When Sc2Rh5P2 (No. 123) is calculated with r2SCAN meta-GGA, the ratio of absorption cross-section to particle volume for a small sphere suspended in water at wavelengths of 400 to 700 nm is 14 μm²/μm³ and the ratio of absorption cross-section to particle volume for a small sphere suspended in water at wavelengths of 700 to 1350 nm is 3.7 μm²/μm³. When LaSc2Al (No. 123) is calculated with r2SCAN meta-GGA, the ratio of absorption cross-section to particle volume for a small sphere suspended in water at wavelengths of 400 to 700 nm is 16 μm²/μm³ and the ratio of absorption cross-section to particle volume for a small sphere suspended in water at wavelengths of 700 to 1350 nm is 4.3 μm²/μm³. When Ti4AlGe6Si (I-4m2) is calculated with r2SCAN meta-GGA, the ratio of absorption cross-section to particle volume for a small sphere suspended in water at wavelengths of 400 to 700 nm is 9.2 μm²/μm³ and the ratio of absorption cross-section to particle volume for a small sphere suspended in water at wavelengths of 700 to 1350 nm is 3.6 μm²/μm³. When BaMg8Ag4 (I4/mmm) is calculated with r2SCAN meta-GGA, the ratio of absorption cross-section to particle volume for a small sphere suspended in water at wavelengths of 400 to 700 nm is 21 μm²/μm³ and the ratio of absorption cross-section to particle volume for a small sphere suspended in water at wavelengths of 700 to 1350 nm is 2.6 μm²/μm³.